Within LAK on r²SCAN geometries, an O vacancy (charge +1; the missing O was bonded to 2 In and 1 Zn; nearest metals In at 2.1 Å, Zn at 2.5 Å, In at 2.5 Å, Ga at 3.1 Å and Ga at 3.6 Å) in amorphous InGaZnO₄ with a low mass density of 4.75 g cm⁻³ (remark: not checked against measurements; a learned potential made the glass; this form is never the stable one in HSE06) is found to have an rms width of the whole ESR spectrum from In, Ga and H hyperfine coupling of 522.5 mT, a root-mean-square width of the entire electron spin resonance spectrum arising from indium, gallium and hydrogen hyperfine interactions (neglecting the nucleus that broadens it most) of 23.6 mT and a spin participation number divided by the number of atoms in the cell (N ≈ 170) of 0.027.